r²SCAN+rVV10 predicts that AgLa<sub>2</sub>RbS<sub>4</sub> (#63) has an avg. Bader vol. (Rb) of 27.2 Å3, an avg. Bader vol. (Ag) of 20.4 Å3, an avg. Bader vol. (La) of 21.3 Å3 and an avg. Bader vol. (S) of 31.9 Å3.

r²SCAN+U+rVV10 predicts that Sr2MnO3Br (P4/nmm) has an avg. Bader vol. (Sr) of 16.5 Å3, an avg. Bader vol. (Mn) of 8.4 Å3, an avg. Bader vol. (O) of 13.8 Å3 and an avg. Bader vol. (Br) of 33.7 Å3.

r2SCAN meta-GGA gives Al<sub>2</sub>Rh<sub>4</sub>NiMg (#123) an avg. Bader vol. (Mg) of 4.7 Å3, an avg. Bader vol. (Ni) of 10.4 Å3, an avg. Bader vol. (Rh) of 20.0 Å3 and an avg. Bader vol. (Al) of 5.7 Å3.

r²SCAN+rVV10 predicts that ordered Hg<sub>0.8</sub>Cd<sub>0.2</sub>Se (#156) has an avg. Bader vol. (Hg) of 27.2 Å3, an avg. Bader vol. (Cd) of 22.4 Å3 and an avg. Bader vol. (Se) of 31.6 Å3.

r²SCAN+rVV10 gives GaAgTeS (#9) an avg. Bader vol. (Ag) of 23.1 Å3, an avg. Bader vol. (Ga) of 15.1 Å3, an avg. Bader vol. (Te) of 37.0 Å3 and an avg. Bader vol. (S) of 26.2 Å3.

r²SCAN+rVV10 predicts that AlCuBa (#129) has an avg. Bader vol. (Ba) of 40.4 Å3, an avg. Bader vol. (Cu) of 33.6 Å3 and an avg. Bader vol. (Al) of 12.1 Å3.

r²SCAN+U+rVV10 gives Mn<sub>2</sub>CaK<sub>3</sub>Cl<sub>9</sub> (#164) an avg. Bader vol. (K) of 23.9 Å3, an avg. Bader vol. (Ca) of 12.2 Å3, an avg. Bader vol. (Mn) of 10.8 Å3 and an avg. Bader vol. (Cl) of 32.5 Å3.

r2SCAN meta-GGA predicts that Ba6Bi6O17 (Immm) has an avg. Bader vol. (Ba) of 25.0 Å3, an avg. Bader vol. (Bi) of 16.2 Å3 and an avg. Bader vol. (O) of 15.0 Å3.